DFT results

Q: What does r2SCAN meta-GGA give for monoclinic Zn2RuY8 [C2/m]?
A: The d ln M/d ln V is 1.27 and the modulus of hydrostatic compression is 54.7 GPa.

Task: estimate the r2SCAN meta-GGA result for SrRu2Ge2B [P4/mmm].
Answer: principal EFG component V_zz at the Sr site -3.60 ×10²¹ V/m², asymmetry parameter of the electric field gradient at Sr 0.00, Sr quadrupolar coupling constant C_Q (absolute value) 26.5 MHz, highest NQR transition frequency for Sr 4.42 MHz, principal EFG component V_zz at the Ru site 5.21 ×10²¹ V/m² and asymmetry parameter of the electric field gradient at Ru 0.30

Task: estimate the r2SCAN+rVV10 result for triclinic C14H26Cu2N4O10 [P-1].
Answer: valence-band effective DOS at 300 K 3.2e+20 per cm³, VB1–VB2 splitting in the spin channel of the VBM 0.43 eV and splitting between the highest spin-up and highest spin-down valence states 0.19 eV

Q: What does r2SCAN+rVV10 give for monoclinic NpU2Rb3Se6 [C2/m]?
A: The E_above_hull is 0.0 meV per atom, the cohesive energy is 4.65 eV per atom, the D_calc is 6.22 g/cm³ and the energy of formation including the spin-orbit interaction is -1.639 eV per atom.

Task: estimate the r2SCAN meta-GGA result for NiZn15 [P-6m2].
Answer: Ni 3d PDOS at E_F (states/eV/Ni atom) 0.27 and Zn 3d PDOS at E_F (states/eV/Zn atom) 0.004

Q: What does r2SCAN+U give for monoclinic VNb3Mn2O12 [Pc]?
A: The μ_0M is 0.28 T.

Q: What does r2SCAN meta-GGA give for tetragonal CoLaCa2Sr [P4/mmm]?
A: The small-sphere absorption in water over the 400–700 nm range is 30 μm²/μm³ and the small-sphere absorption in water over the 700–1350 nm range is 8.3 μm²/μm³.

Q: What does r2SCAN+rVV10 give for rhombohedral AgY2Se [R-3m]?
A: The density of states at the Fermi level is 0.62 per eV per atom.